Computed values

Q: What does r2SCAN+rVV10 give for AlSbO4 [P-421m]?
A: The modulus of rigidity is 132 GPa and the Young modulus is 332 GPa.